Computed values

With HSE06, we obtain for an isolated sheet of monoclinic CaMg$_{2}$Cl$_{6}$ in C2/m (2L) an ionization potential (IP) of 9.1 eV.